Simulation summary

Q: What does HSE06 give for an N dangling bond (backed by two Si) with S in place of the N near the interface of SiO2 on Si3N4 (4.4 Å into the amorphous Si3N4 from interface 1) (remark: one site in one model; shallow levels aren't counted)?
A: The thermodynamically stable charge state with E_F at the valence band maximum of amorphous Si3N4 is 2 e and the stable charge q with the Fermi energy at the amorphous Si3N4 conduction-band edge is 0.00 e.